First-principles data

1. rhombohedral Al4C3 [R-3m], (11-20) surface, 8.3 Å film: SCAN (remark: doubtful: it includes the strain energy of another functional's geometry) surface energy 2.05 J/m2
2. tetragonal HfTiN2(110) surface [P4/mmm], 4.4 Å slab: LDA (remark: doubtful: it includes the strain energy of another functional's geometry) surface energy 1.85 J/m2
3. monoclinic CoPtAl2(001) surface [P21], 14.2 Å slab: MACE-MPA-0 (machine-learned potential) surface energy 2.09 J/m2
4. alpha-quartz SiO2(0001) surface, 7.3 Å slab: r2SCAN surface energy 2.59 J/m2 [experiment: SiO2 (quartz, P3121): mean surface energy 0.78 J/m² (powder)]
5. CaF2-type NiSi2(111) surface, 12.5 Å slab: PBEsol surface energy 1.21 J/m2
6. tetragonal Ti2NbN3(001) surface [I4/mmm], 19.2 Å slab: LDA (remark: doubtful: it includes the strain energy of another functional's geometry) surface energy 1.86 J/m2
7. hexagonal LaAu3(0001) surface [P63/mmc], 7.1 Å slab: PBEsol surface energy 1.08 J/m2
8. Zr2Si [I4/mcm], (101) surface, 4.1 Å film: RPBE (remark: doubtful: it includes the strain energy of another functional's geometry) surface energy 1.90 J/m2
9. cubic LiPd2Sn(110) surface [Fm-3m], 6.7 Å slab: PBE surface energy 0.88 J/m2
10. PdZnAl [F-43m], (110) surface, 8.3 Å film: MACE-MPA-0 (machine-learned potential) surface energy 0.87 J/m2
11. trigonal Te(10-11) surface [P3121], 14.8 Å slab: revPBE+D3(BJ) surface energy 0.93 J/m2
12. MgAg [R-3m], (11-20) surface, 7.5 Å film: BLYP (remark: doubtful: it includes the strain energy of another functional's geometry) surface energy 0.56 J/m2
13. trigonal CdZn2O3(11-20) surface [P3m1], 6.7 Å slab: MACE-MPA-0 (machine-learned potential) surface energy 0.69 J/m2
14. tetragonal Ga2AlNAs2(100) surface [I-4m2], 5.6 Å slab: MS2 (remark: doubtful: it includes the strain energy of another functional's geometry) surface energy 0.86 J/m2
15. hexagonal KMo3Te3(0001) surface [P63/m], 11.4 Å slab: PBEsol surface energy 0.84 J/m2
16. monoclinic NaSbO2(110) surface [C2/c], 9.2 Å slab: MACE-MPA-0+D3(BJ) (machine-learned potential) surface energy 0.59 J/m2